First-principles data

Sc6CuSe3S2 (C2/m)
functional: r²SCAN
electrons per atom (filled shells, S 3p): 4.8
band centre from the Fermi level (filled shells, S 3p): -5.37 eV

Al7Ag2La2Sr (R-3m)
functional: r²SCAN
elastic constant (C11): 132 GPa
elastic constant (C12): 31.1 GPa
elastic constant (C13): 46.6 GPa
elastic constant (C33): 140 GPa
elastic constant (C44): 50.0 GPa
elastic constant (C14): -4.9 GPa